First-principles data

## bare rutile TiO2(110), ordered monolayer of the phosphonic acid C7H9O3P (R-PO(OH)2 → RPO3H* + H*, R = benzyl, H* on a surface anion), 2.61 molecules per nm², 1 per cell
rev-vdW-DF2 results
remark: sensitive to the slab's thickness
average number of bonds formed with the substrate: 2 per molecule
bond length ⟨r(O_mol–Ti_surf)⟩: 2.04 Å